At the hybrid DFT (HSE06) level, substitutional N₂ on the Se site in a freestanding 2H-WSe₂ monolayer (remark: a charge is only barely stable) shows an equilibrium charge state at midgap of 0.00 e, a largest stable q (signed) of 1 e and a lowest thermodynamically stable charge state of -1 e.